C_O point defect close to the interface of amorphous SiO2 on amorphous InGaZnO4, 5.4 Å into the amorphous InGaZnO4 from interface 1 by r²SCAN (remark: one site in one model; shallow levels aren't counted; includes a wider rearrangement of the stack; a lower state of another sort isn't counted; its depth differs with its charge) → stable charge with the Fermi level at the VBM of amorphous InGaZnO4 6 e, stable charge with the Fermi level at the CBM of amorphous InGaZnO4 4 e